| compound | symmetry | functional | result |
|---|---|---|---|
| MgSnS₂ (magnesium tin sulfide) | P4/nmm | DFT-PBEsol | hole conductivity effective mass (directional harmonic mean) 0.268 m_e; median energy of optical transitions 3.266 eV |
| AlSiO₃ | P3̄1m | DFT-PBEsol | hole conductivity effective mass (directional harmonic mean) 0.815 m_e; Hill-averaged shear modulus G_H 89.02 GPa; Young's modulus (Voigt–Reuss–Hill average) 224.5 GPa; elastic tensor component C11 358.0 GPa; elastic tensor component C12 95.83 GPa |